compound; space group; case; theory; remark; mean distance from the doped site to its 8 nearest neighbours [Å]
cubic NaPd₃O₄; Pm3̄n; Pb_Na, 1-in-4 replacement; DFT (PBE); doubtful; 2.461